Computed values

Within r2SCAN+rVV10, LaAgZnAs$_2$ (P3m1, no. 156) is found to have a net magnetization of 0.00 μB/atom.
BaSrZn (P4/nmm, no. 129) was studied in r2SCAN+rVV10, where its formation energy from the elements equals -0.13 eV per atom.
In the lab, MoS2 (P63/mmc) shows a formation enthalpy of -276.1 kJ/mol, or -0.9539 eV/atom (single crystal, 298 K). 1T-MoS2 (P-3m1) was studied in r2SCAN+rVV10, where its formation energy from the elements equals -0.70 eV per atom.
InGeTe3 (R-3) (temperature: 900, bands: hse06, carriers: electrons, doping: 19) was studied in strained cells' levels (r2SCAN, without spin-orbit coupling), where its deformation potential constant E$_1$ for electrons equals 4.1 eV.
Cs$_2$K$_2$OI$_2$ (I4/mmm, no. 139) was studied in r²SCAN, where its ρ equals 3.60 g cm⁻³, its E$_{compound}$ − E$_{competing}$ phases equals -9 meV per atom and its energy of cohesion equals 2.74 eV per atom.
Within MPB, on r2SCAN+rVV10 with the gap of HSE06, inverse spinel magnesium gallium oxide (Imma, no. 74) is found to have a smallest centre-to-centre separation of a waveguide pair at λ = 1310 nm of 2771 nm.
Sr$_3$LaNb$_3$O$_{12}$ (R3, no. 146) (gap: HSE06, wavelength: 365, pitch: 164, height: 268) was studied in r2SCAN with the gap of HSE06, with independent particles, where its n$_{film}$(365 nm) equals 2.26 and its 365 nm k value of the film equals 0.00.
Within r²SCAN, LaMg$_2$Ga$_4$ (112) (Immm, no. 71) is found to have a γ$_{surf}$ of 0.89 J/m2.
Within r²SCAN, Co$_5$Al$_6$ (100) (Immm, no. 71) is found to have a work function φ of 4.70 eV.
Co$_2$CuGe$_2$ (010) (Pmma, no. 51) was studied in r²SCAN, where its γ$_{surf}$ equals 1.47 J/m2.
Within GGA-PBEsol, perovskite Ti$_3$AlN is found to have a net magnetization of 0.00 μB/atom.
Within r2SCAN+DMFT at 600 K with a fixed double counting, paramagnetic, with an assumed rate for phonons, Mn$_2$Co$_3$Si (Cmmm, no. 65) is found to have a DMFT resistivity at 600 K of 189 μΩ cm and a S(600 K) from paramagnetic DMFT of -3 uV/K.